{"formula": "Pt_2 on clean GaN(10-10)", "case": "most stable structure located, not reacted with the substrate", "xc": "HSE06+D3(BJ)//r2SCAN+rVV10", "remark": "the same calculation in r2SCAN+rVV10 missed its lab check", "energy gain per atom on clustering of isolated adatoms (positive if clustering is favourable) [eV]": 0.22, "energy required to detach a single atom from the cluster onto the bare surface as an isolated adatom [eV]": 0.45, "E_bind per atom, free-atom reference (positive = stable) [eV]": 4.04}
{"formula": "aqueous conversion of [SnF(H2O)3]⁺ (distorted seesaw, singlet) to [SnF(H2O)4]⁺ (square pyramidal, singlet)", "case": "equation balanced using liquid H2O", "xc": "PBE0-D3(BJ)/SMD//B3LYP-D4 with no outer waters", "remark": "not checked against measurements", "standard ΔG at 25 °C [kJ mol⁻¹]": 8.9}
{"formula": "Ni(111)-mediated fragmentation of Al(CH3)* into Al* and CH3*", "xc": "harmonic transition-state theory on RPBE//rev-vdW-DF2", "decadic logarithm of the forward rate coefficient in s⁻¹ at 200 °C": -4.3, "decadic logarithm of the forward rate coefficient in s⁻¹ at 300 °C": -1.5, "decadic logarithm of the forward rate coefficient in s⁻¹ at 400 °C": 0.5, "log10 k_b (s⁻¹ per site, unit coverages) at 300 °C": 9.1}
{"formula": "CCCC* → 2 C2* on Si-terminated TaSi2(10-12)", "xc": "harmonic transition-state theory on r2SCAN+rVV10//rev-vdW-DF2", "remark": "the same calculation in rev-vdW-DF2 missed its lab check on barriers", "decadic logarithm of the forward rate coefficient in s⁻¹ at 200 °C": -2.5, "decadic logarithm of the forward rate coefficient in s⁻¹ at 300 °C": 0.4, "decadic logarithm of the forward rate coefficient in s⁻¹ at 400 °C": 2.3, "log10 k_b (s⁻¹ per site, unit coverages) at 300 °C": 9.7}